First-principles data

* clean Si-Co-Si trilayer-terminated CoSi2(111), surface Si atom (bonded to H, 3 Co and 2 Si, and to Al of the adsorbate; level with the adsorbate-free surface's top heavy atom) beside reacted AlH3(NMe3) (split into C3H11AlN (on Co and Si) and H (on Co)), adsorption density 0.91 nm⁻²: r2SCAN ΔSCF on r2SCAN+rVV10 geometries (remark: its lab check passed, but had no case like this; other products may be lower) EB(Si 2p3/2) (EF = 0, calibrated to one experimental line) 99.35 eV, ΔBE(Si 2p3/2) vs. the substrate peak -0.04 eV, initial-state term of ΔEB(Si 2p3/2) relative to the substrate line -0.09 eV, final-state component of the Si 2p3/2 CLS (referenced to the substrate line) 0.05 eV
* bare (100)-oriented germanium surface with asymmetric dimers in a primitive (2×2) pattern, Si atom (in SiH3; bonded to 3 H, and to Ge of the surface; one of 2 alike) of reacted Si2H6 (split into 2 × SiH3 (on Ge)), adsorption density 0.78 nm⁻²: HSE06 ΔSCF on r2SCAN+rVV10 geometries (remark: its lab check passed, but had no case like this; other products may be lower) silicon 2p3/2 ionisation energy referred to the adsorbate-free surface's vacuum level after calibration against a single measured line 104.72 eV
* dehydrated amorphous SiO2 with strained, exposed Si sites and 1.4 free OH/nm², surface Si atom (bonded to 4 O, and to N of the adsorbate; 1.4 Å below the adsorbate-free surface's top heavy atom) beside intact adsorbed SiMe3(NHSiMe3), adsorption density 0.69 nm⁻²: HSE06 ΔSCF on r2SCAN+rVV10 geometries (remark: its lab check passed, but had no case like this; one small patch, and a learned potential made the glass; the surface is metastable, as it has a lower form) silicon 2p3/2 ionisation energy referred to the adsorbate-free surface's vacuum level after calibration against a single measured line 109.15 eV, ΔBE(Si 2p3/2) vs. the substrate peak 0.30 eV
* NH2- and H-passivated Si(100)-2×1 (one of each per dimer, NH2 lining one side of the row and H the other), surface Si atom (bonded to 3 Si, and to Cl of the adsorbate; 1.8 Å below the adsorbate-free surface's top heavy atom) beside reacted Cl2 (split into Cl (on Si) and Cl (with no bond to the surface)), adsorption density 0.85 nm⁻²: r2SCAN ΔSCF on r2SCAN+rVV10 geometries (remark: other products may be lower) silicon 2p3/2 ionisation energy referred to the adsorbate-free surface's vacuum level after calibration against a single measured line 104.11 eV, ΔBE(Si 2p3/2) vs. the substrate peak 0.86 eV, initial-state term of ΔEB(Si 2p3/2) relative to the substrate line 0.66 eV, final-state component of the Si 2p3/2 CLS (referenced to the substrate line) 0.20 eV